Computed values

We ran r2SCAN+rVV10 on the band of the N-H stretch of hydrogen-bonded NH bonded to two Si (one mode per cell) at the reacting site before the step O-H* + Hf(NMe2)4 → O-Hf(NMe2)3* + HNMe2 on β-Si₃N₄(0001) with surface densities of 6.0 nm⁻² for OH and 6.0 nm⁻² for NH (in-plane cell area of 1.5 nm²) (remark: such values missed their lab check in r2SCAN+rVV10) and found that its harmonic vibrational wavenumber ν̃ is 3406 cm-1 and its harmonic freq. (deuterated, H → D) is 2488 cm-1. When N on O's site next to Nb on Sn's site in rutile SnO2 (P42/mnm) (in its lowest form at each charge) is calculated with HSE06 (remark: the pair may not be bound; the supercell may bias an open shell's anisotropy; not checked against measurements), the change in defect formation energy at -1.5% volumetric strain under hydrostatic deformation, charge state +1, Fermi level at the VBM is 19 meV, the change in defect formation energy at +1.5% volumetric strain under hydrostatic deformation, charge state +1, Fermi level at the VBM is -19 meV, the E_form(ε_biax = -2%) − E_form(ε_biax = 0), (001) plane, q = +1, E_F = E_V is 87 meV, the E_form(ε_biax = +2%) − E_form(ε_biax = 0), (001) plane, q = +1, E_F = E_V is -93 meV, the formation energy change ΔE_form at the VBM for defect charge +1 (uniaxial stress ∥ [100], -1% strain) is 6 meV and the formation energy change ΔE_form at the VBM for defect charge +1 (uniaxial stress ∥ [100], +1% strain) is -12 meV. We ran r2SCAN+rVV10 on a free-standing (010) slab of polar orthorhombic (Pca21) ZrO₂ with 5 cation layers (bare slab, polar direction along c) (remark: not checked against measurements; it may have no barrier to the lower form; only metastable) and found that its energy relative to the most stable structure found for this film is 139 meV per cation and its magnitude of the vacuum-level offset between the two faces is 0.13 eV. When an O atom (bonded to 1 In, 1 Ga and 1 Zn; 3.36 Å from the defect) at an O vacancy (charge 0; the missing O was bonded to 1 In and 2 Ga; nearest metals In at 1.6 Å, Ga at 1.7 Å, Ga at 2.2 Å, Zn at 3.4 Å and Zn at 3.5 Å) in amorphous InGaZnO_x (In/Ga/Zn molar ratio 2/1/1) is calculated with r2SCAN (remark: such values missed their lab check; a learned potential made the glass), the oxygen-17 quadrupolar coupling C_Q is 5.93 MHz and the asymmetry parameter of the nuclear quadrupole interaction is 0.18. When CH₃CH₂I* → CH₂CH₂I* + H* on Ru(0001) precovered with 1.3 cod nm⁻² (1.59 nm² cell, cod: 1,5-cyclooctadiene) is calculated with harmonic transition-state theory on r2SCAN+rVV10//rev-vdW-DF2 (remark: the same calculation in rev-vdW-DF2 missed its lab check on clean surfaces' barriers; any barrier to entering the layer is left out; the saddle is mainly another motion than the bond's breaking; may be too fast, as any rise to the separated fragments isn't counted; a reactant or product has no intact minimum; further bonds break past the saddle), the log10(s_r) at 300 °C, with s_r the reactive sticking coefficient without blocking by the layer is 0.0. We ran optB86b-vdW on r2SCAN geometries on a Rhᵢ center in Ti₂N (P4₂/mnm) (remark: not checked against measurements) and found that its solution energy of Rh relative to bulk Rh is 3.44 eV. We ran DD-PBE0 on HSE06 geometries on Al on Zr's site next to a vacancy of O in HfZrO4 (Pc) (polar orthorhombic phase, Hf and Zr in alternate (001) planes, charge 0, spin 1/2, on the O site with 2 Hf and 2 Zr at a mean 2.19 Å, about C1 symmetry, nucleus: O with 2 Hf at 2.11 to 2.19 Å and 2 Zr at 2.19 to 2.36 Å, 4.11 Å from the atom with the most spin) and found that its a_iso(¹⁷O) is -7.60 MHz, its axial component of the ¹⁷O hyperfine tensor, (A∥ − A_iso)/2 is -2.85 MHz and its net spin within the atom's Voronoi cell is 0.050 electrons. When one Ne atom in non-crystalline Zr₂Al₂O₇ is calculated with rev-vdW-DF2 on r2SCAN+rVV10 geometries (remark: not checked against measurements; a learned potential made the glass), the binding energy at the deepest site in the host (free gas as zero, negative if bound, median across 5 cells) is 0.45 eV. We ran r2SCAN+rVV10//rev-vdW-DF2 on SiH₂Cl₂ on Si-terminated Mo₃Si(110) with 5.9 I atoms per nm² preadsorbed (in-plane cell area 1.35 nm²) (remark: the same calculation in rev-vdW-DF2 missed its lab check on clean surfaces; an adsorbed state may be short-lived; it binds differently on the clean surface) and found that its change in adsorbate binding energy from the clean surface (positive = weakened, negative = strengthened) is 1.38 eV. When an O atom (bonded to 1 In and 2 Ga; 2.96 Å from the defect) at interstitial H (charge -1; as a hydroxyl; nearest metals Ga at 2.2 Å, Ga at 2.3 Å, In at 2.7 Å, Ga at 3.3 Å and Ga at 3.6 Å) in a-InGaO (In:Ga = 1:5) is calculated with LAK on r2SCAN geometries (remark: such values missed their lab check; a learned potential made the glass; the structure isn't a minimum in HSE06; it may ionize in a larger cell; metals trap two of the electrons, and in HSE06 such forms are almost never as stable as charge +1), the oxygen-17 quadrupolar coupling C_Q is 5.17 MHz. We ran optB88-vdW on rev-vdW-DF2 geometries on an ordered monolayer of the carboxylic acid C3H6O2 (R-COOH → RCOO* + ½ H2, R = ethyl) on bare (111)-oriented rhodium surface (molecules packed at 5.36 per nm², 1 to a cell) (remark: not checked against measurements) and found that its energy change per molecule on reaction of the gas with the uncoated surface (negative if energy is released) is -1.18 eV. When C_Al-Zr_Al in alpha-Al₂O₃ (charge -1, spin 1/2, about C1 symmetry, nucleus: O with 3 Al at 1.78 to 1.92 Å and 1 Zr at 2.82 Å, 2.7 Å from the atom with the most spin) is calculated with PBEsol on HSE06 geometries (remark: this charge is never the stable one), the a_iso(¹⁷O) is -5.60 MHz, the axial component of the ¹⁷O hyperfine tensor, (A∥ − A_iso)/2 is -2.01 MHz, the electric quadrupole interaction constant eQV_zz/h of O-17 is 2.35 MHz and the net spin within the atom's Voronoi cell is 0.012 electrons. We ran r2SCAN ΔSCF on r2SCAN+rVV10 geometries on a C atom (in C8H20N2OTa; bonded to N and 3 C) of the adsorbed product of the step O-Ta(NtBu)(NEt2)2* + H2O → O-Ta(NtBu)(NEt2)(OH)* + HNEt2 (earlier: Ta(NtBu)(NEt2)3 binds at O-H and loses NEt2 as HNEt2) on amorphous InGaZnO4 with 6.9 OH per nm² (coverage 0.86 per nm²) (remark: not checked against measurements; one small patch, and a learned potential made the glass; the surface is metastable, as it has a lower form; the product may have lower forms) and found that its core-level C 1s binding-energy shift (relative to C bonded to N and 3 C in gaseous Ta(NtBu)(NEt2)3) is -0.78 eV, its initial-state part of the C 1s shift (relative to C bonded to N and 3 C in gaseous Ta(NtBu)(NEt2)3) is -0.02 eV and its final-state (screening) part of the C 1s shift (relative to C bonded to N and 3 C in gaseous Ta(NtBu)(NEt2)3) is -0.76 eV. We ran rev-vdW-DF2//r2SCAN+rVV10 on the etch step (*Ge)2(*GeH)GeF + H2O(g) → (*Ge)2GeF(OH) + *GeH2 (H2O breaking the Ge-Ge dimer bond) on (100) germanium with a 2×1 dimer reconstruction and every dimer atom singly H-terminated (simulation cell of 1.28 nm²) (remark: not checked against measurements) and found that its adsorption energy E_ads before reaction (negative = exothermic) is -0.42 eV. We ran ωB97X-D3(BJ) on the addition MoOF₄(g) + N₂H₄(g) → Mo(NH₂NH)(OH)F₄(g) and found that its separation in the product of the hydrogen and nitrogen atoms whose bond was cleaved is 4.05 angstrom. We ran r2SCAN on cleavage through a sheet of V on Ti sites in the (100) plane of TiN (Fm-3m) (2.79 V per nm² or 1 per 4 primitive cells of the plane, neutral cell, cut between atomic planes 2.12 Å apart, with Ti and N outermost on both sides, with V in the crystal before cleaving) and found that its partial charge on vanadium from Bader analysis is 1.57 e, its shortest V-N interatomic distance is 2.123 angstrom, its V site moment, m(V) is 1.48 Bohr magnetons and its expansion perpendicular to the sheet is 0.02 angstrom. We ran HSE06 on r2SCAN geometries on the metal atom (of those within 4 Å) whose 1s level changes most at an O vacancy (charge +2) in amorphous InGaZnO_x (In/Ga/Zn molar ratio 3/2/1) (remark: such values missed their lab check; a learned potential made the glass; some sites include a lasting rearrangement of the glass) and found that its average magnitude of C_Q(⁷¹Ga) over 9 such Ga sites is 24.7 MHz, its lower end of the range of unsigned ⁷¹Ga quadrupole couplings C_Q at 9 such gallium sites is 9.7 MHz, its highest gallium-71 quadrupolar coupling magnitude C_Q across 9 sites where the atom is gallium is 39.7 MHz and its 1σ dispersion of the absolute quadrupole coupling constant C_Q of gallium-71 over 9 sites occupied by gallium is 9.9 MHz. We ran RPBE//r2SCAN+rVV10 on a neutral O atom on As's site in clean GaAs(001)-c(4×4)β (1.28 nm² cell) (remark: r2SCAN+rVV10 missed its lab check; includes a rearrangement of the surface) and found that its energy of the substituent in layer 4 relative to layer 8 (negative if favourable) is -0.66 eV. When the reaction SnH4(g) → SnH3* + H* (dissociative adsorption) at neighbouring atoms of two dimers in one row (bare Ge and bare Ge) on bare Si(001)-2×1 surface (A = 2.36 nm² per surface cell) is calculated with transition-state theory on r2SCAN+rVV10 (remark: this method missed its lab check on barriers; a barrierless path may exist; a state with two lone dangling bonds may have a lower, spin-polarized form), the log10 of the rate constant in s⁻¹ from the adsorbed state at 400 °C is 9.5, the log10 of the rate constant in s⁻¹ from the adsorbed state at 600 °C is 10.0 and the log10 of the rate constant in s⁻¹ from the adsorbed state at 800 °C is 10.4. When the reaction Ge-S + HCl → Ge-Cl + H-S of one molecule with one Ge-S bond in non-crystalline GeS₂ (transition state for one 2.34 Å Ge–S bond chosen for a low TS energy, attacked Ge bonded to 2 S, leaving S bonded to 2 Ge with a bond angle of 83°) is calculated with r2SCAN+rVV10 (remark: a learned potential made the glass), the imaginary normal-mode frequency with the remainder of the glass matrix immobilized is 385 cm-1, the distance of the departing sulfur atom from the attacked germanium atom is 2.51 angstrom, the distance of the molecule's chlorine atom from the attacked germanium atom is 2.65 angstrom, the interatomic distance between the reacting molecule's Cl and the migrating H is 1.56 angstrom and the distance of the transferred hydrogen atom from the leaving sulfur atom is 1.62 angstrom. When a shorted capacitor of polar (Pca21) Hf0.5Zr0.5O2 (001) between O-ended IrO2(100) electrodes (10 cation planes thick, ordered alloy, rutile IrO2 strained to fit the film, abrupt single-domain model, polarization counted from cubic fluorite) is calculated with spin-polarized r2SCAN+rVV10 on geometries relaxed without spin (remark: the same calculation in r2SCAN+rVV10 missed its lab check; includes any change in the interface's bonding), the switching-induced shift of the electron injection barrier (P away from minus toward the electrode) is 2.02 eV. We ran rev-vdW-DF2 on the reaction MoO2(acac)2(g) + H2(g) → Mo(s) + 6 CO(g) + 4 CH4(g) (acac: acetylacetonate) (remark: this method missed its lab check, putting depositions too far uphill) and found that its reaction energy (electronic) is 6.24 eV, its Δ_rG at 200 °C, p_i = 1 bar for every gas is -0.14 eV, its Δ_rG at 300 °C, p_i = 1 bar for every gas is -1.36 eV and its Δ_rG at 400 °C, p_i = 1 bar for every gas is -2.56 eV. When a Ni_Ga center in α-Ga₂O₃ (charge state -1, 2 unpaired electrons, free-carrier scattering neglected, defect concentration 1 × 10²⁰ cm⁻³) is calculated with HSE06 (partly with r2SCAN force constants) + T-matrix and Boltzmann transport (remark: the same calculation in r2SCAN missed its lab check on dopants that give free carriers; leaves out scattering by the defect's spin or reorientation), the mode-averaged phonon scattering rate at 1.5 THz due solely to defect-induced mass disorder is 0.0064 ns⁻¹, the mode-averaged phonon scattering rate at 2 THz due solely to defect-induced mass disorder is 0.022 ns⁻¹, the mode-averaged phonon scattering rate at 3 THz due solely to defect-induced mass disorder is 0.16 ns⁻¹, the mode-averaged phonon scattering rate at 4 THz due solely to defect-induced mass disorder is 1.0 ns⁻¹, the mode-averaged phonon scattering rate at 6 THz due solely to defect-induced mass disorder is 2.7 ns⁻¹ and the mode-averaged phonon scattering rate at 8 THz due solely to defect-induced mass disorder is 3.7 ns⁻¹. We ran r2SCAN with a full core hole on the mean spectrum of 8 random O atoms in amorphous InGaZnO_x (In/Ga/Zn molar ratio 2/3/1) (sample 3, generated by quenching, no defect introduced, smeared by 1 eV, energy axis anchored to the peak position measured for ZnO) (remark: such values missed their lab check; a learned potential made the glass) and found that its rising-edge energy at 0.25 Mb in the O K-edge absorption spectrum is 532.03 eV, its O K-edge XAS centroid (528–548 eV) is 538.62 eV, its O K-edge NEXAFS peak position (1st of 2) is 534.0 eV and its O K-edge absorption peak energy (2nd of 2 peaks) is 537.4 eV. When V_O near the orthorhombic Hf₀.₅Zr₀.₅O₂(100)/amorphous Al₂O₃ interface (layer: amorphous Al₂O₃, distance from interface 1: 5.1 Å, bonded atoms: 3 Al) is calculated with HSE06 (remark: one site in one model; a metastable level; this method missed its lab check; includes rebonding), the Franck–Condon level for the 0 → +1 charge change, measured up from the VBM of orthorhombic Hf₀.₅Zr₀.₅O₂ is 2.55 eV, the reorganization energy in the final charge state, q = 0 → +1 is 1.74 eV and the ΔQ (+1/0) is 7.6 amu^½ Å. When the (0001) facet of Ti₅Si₃, Si/Ti-terminated, with adsorbed SiCl (in-plane cell area 1.44 nm²) is calculated with rev-vdW-DF2 (remark: at best metastable in rev-vdW-DF2; the program warned about an electronic state), the Φ at 5.6 adsorbates per nm² is 5.19 eV and the Bader net charge per adsorbed species (mean) at 5.6/nm² is -0.39 e. We ran LC-ωPBE-D3(BJ)/SMD//B3LYP-D4 on the aqueous cleavage of the Si-Cl bond of Si(SiH3)3-Cl (a cluster model of silicon after a halogen's etch) by OH⁻ (4 further explicit waters, etchant at 1 mol/L, associative path) (remark: this method missed its lab check; the change with temperature is unreliable; rough, as its top isn't a saddle) and found that its log10 of the per-bond transition state theory rate in s⁻¹ at 80 °C in 1 M etchant is 6.6. We ran r2SCAN on O_As-V_Al in zinc-blende AlAs (charge 0, C3v symmetry, local vibrational mode: the 5th highest of 5, 2-fold degenerate, in a phonon gap) (remark: its lab check passed, but had no case like this; the ground state's spin is unsure) and found that its isotopic shift in harmonic frequency when the defect's ¹⁶O is replaced by ¹⁸O is -1.9 cm-1. We ran r2SCAN on an O atom (bonded to 1 In and 3 Zn; 2.76 Å from the defect) at an O vacancy holding one H (charge +1; as H on metal; the missing O was bonded to 3 In and 1 Zn; nearest metals In at 2.0 Å, In at 2.1 Å, Zn at 2.5 Å, In at 2.6 Å and Zn at 3.2 Å) in amorphous InGaZnO_x (In/Ga/Zn molar ratio 2/1/3) (remark: such values missed their lab check; a learned potential made the glass) and found that its oxygen-17 quadrupolar coupling C_Q is -1.12 MHz and its asymmetry parameter of the nuclear quadrupole interaction is 0.12. When HBr adsorbed on Si(111), with one OH on each top Si atom (coverage 0.87 per nm², reacted: split into Br (unbound) and H (on O), 1 Br-H bond opened) is calculated with rev-vdW-DF2//r2SCAN+rVV10 (remark: not checked against measurements; an idealized termination; other products may be lower), the reactive adsorption energy from the gas (negative if exothermic) is -0.61 eV. We ran HSE06 on r2SCAN+rVV10 geometries on zinc blende AlN with Ga on 4.17% of the cation sites and La on 4.17% of the cation sites (stress-free, one quasi-random Al44Ga2La2N48 cell) (remark: this method missed its lab check) and found that its calculated bandgap energy (counting any defect levels) is 3.99 eV. When the aqueous cleavage of the Si-H bond of Si(OSiH3)3-H (a cluster model of silicon's native oxide) by water (helped by ethylenediamine) (plus 3 explicit H2O, etchant conc. 1 M, proceeding associatively) is calculated with r2SCAN-D4/SMD//B3LYP-D4 (remark: this method missed its lab check), the ΔG‡ at 25 °C (maximum rise in G from the reactants or any prior minimum) is 53.6 kJ/mol and the log10 of the per-bond transition state theory rate in s⁻¹ at 25 °C in 1 M etchant is 3.4.